Simulation summary

NiCrSb2 in P63/mmc (lattice fixed to that of NiWSb2) was studied in optB86b-vdW, where its magnetic moment equals 0.69 μB/atom.